Simulation summary

r²SCAN+rVV10 run on F-terminated α-quartz SiO₂(0001) (9.7 F/nm²), etch step (*O)SiF3 + H2O(g) → *OH + SiF3(OH)(g) (H2O breaking the last Si-O back bond; once the site has reacted with 1 HF), periodic slab with a lateral area of 1.44 nm² (remark: not checked against measurements) finished: E_ads of the reactant (negative if bound) = -0.35 eV, ΔE (separated reactants → separated products) = 0.25 eV, energy of the adsorbed products relative to the separated reactants = -0.33 eV, desorption energy E_des of the volatile product = 0.59 eV
rev-vdW-DF2 run on (111) face of bare nickel, ordered monolayer of the alkyne C20H38 (R-C≡CH → RCC* + ½ H2, R = octadecyl), surface density 4.81 molecules per nm², 1 in each cell (remark: not checked against measurements) finished: monolayer formation energy per molecule from the uncoated substrate and the vapor (negative values favorable) = -3.27 eV, area-normalised energy of reaction between the uncoated substrate and the vapour (negative when exothermic) = -15.7 eV/nm², φ (uncoated substrate) = 5.38 eV
LAK with a full core hole on r²SCAN geometries run on InGaZnO₄ (amorphous, quench rate = 270 K/ps), O atom (neighbours Zn at 2.09 Å (which has 4 O), In at 2.11 Å (5 O), In at 2.19 Å (6 O), In at 2.22 Å (5 O); 2.65 Å from the defect) at an O vacancy (charge 0; the missing O was bonded to 2 In and 1 Ga; nearest metals Ga at 1.7 Å, In at 2.0 Å, In at 2.5 Å, Zn at 2.9 Å and In at 3.0 Å), 1 eV broadening applied, energy calibrant: measured ZnO peak (remark: such values missed their lab check; a learned potential made the glass) finished: O K-edge XANES onset energy at σ = 0.25 Mb = 531.17 eV, O K-edge XAS centroid (528–548 eV) = 538.06 eV, oxygen K-edge absorption peak energy (1st of 4 peaks) = 532.1 eV, O K-edge photoabsorption peak location (no. 2 of 4) = 533.6 eV, E_peak (O K-edge absorption, peak 3 of 4) = 535.5 eV, energy of the 4th of 4 peaks in the oxygen K-edge X-ray absorption spectrum = 539.9 eV
r²SCAN on r²SCAN+rVV10 geometries run on organosilicate glass (SiCOH) with 25% of its bridges as Si-CH₂-Si (Si₃₂C₁₆O₄₈H₃₂ model), reaction Si-C + CH3OH → Si-OCH3 + H-C of one molecule with one Si-C bond, 1.86 Å bond selected for a low-energy activated complex, first shell of 3 O and 1 C for the attacked Si, 2 H and 2 Si for the leaving C, Si–C–neighbor angles 108°, 111°, 114° (remark: barely checked against measurements; the glass is a bond-switching model; probably about 0.2 eV too low, to judge by coupled cluster on molecules) finished: saddle-point energy (isolated molecule + pristine glass taken as zero) = 1.77 eV, E_act with respect to the molecule's most favorable state next to the bond = 1.93 eV